Calculated properties

According to r²SCAN, Ba2CaCu2ZnO6 [P4/mmm] has an elastic shear modulus of 34.7 GPa, an elastic modulus of 92.0 GPa, a lateral contraction ratio ν of 0.33, a mass density of 5.40 g/cm3, a bulk modulus under hydrostatic loading of 84.8 GPa and a universal anisotropy of 3.4.